{"compound": "2H-SiC", "space_group": "P6_3mc, hexagonal", "system": "indium incorporated on the silicon sublattice, 1 in 18", "method": "PBE", "computed widest gap near the Fermi level [eV]": 2.168, "computed gap between filled and empty levels [eV]": 0.000, "experiment": "undoped SiC (2H, P63mc): band gap 3.3 eV (indirect)"}
{"compound": "trigonal Mg2AsCl", "space_group": "P3m1, trigonal", "system": "under -1.2% of biaxial strain in the (0001) plane (on the ordered crystal's own axes)", "method": "PBE+D3", "computed widest gap near the Fermi level [eV]": 1.164, "computed gap between filled and empty levels [eV]": 1.164}
{"compound": "spinel CdIn2O4", "space_group": "Fd-3m", "system": "neutral In-on-Cd antisite, 28-atom cell", "method": "PBEsol", "computed widest gap near the Fermi level [eV]": 0.706, "computed gap between filled and empty levels [eV]": 0.000}
{"compound": "monoclinic ordered GaSe0.75S0.25", "space_group": "Pm, monoclinic", "system": "bromine incorporated on the selenium sublattice (site 3 of 3), 1 in 12", "method": "PBE+D3(BJ)", "computed widest gap near the Fermi level [eV]": 0.856, "computed gap between filled and empty levels [eV]": 0.000}
{"compound": "BiSb3SeTe5", "space_group": "Cm", "system": "neutral Te vacancy (site 3 of 5), 30-atom cell", "method": "TPSS", "computed widest gap near the Fermi level [eV]": 0.221, "computed gap between filled and empty levels [eV]": 0.221}
{"compound": "zinc-blende BN", "system": "zinc incorporated on the boron sublattice, 12.5% Zn", "method": "B3LYP", "computed widest gap near the Fermi level [eV]": 4.831, "computed gap between filled and empty levels [eV]": 0.000, "experiment": "undoped BN (zincblende, F-43m): band gap 6.36 eV (298 K)"}
{"compound": "hexagonal AgLaO2", "space_group": "P6_3/mmc, hexagonal", "method": "PBE", "computed widest gap near the Fermi level [eV]": 2.882, "computed gap between filled and empty levels [eV]": 2.882}
{"compound": "trigonal ordered AlP0.5As0.5", "space_group": "P3m1, trigonal", "method": "HSE06", "computed widest gap near the Fermi level [eV]": 2.522, "computed gap between filled and empty levels [eV]": 2.522}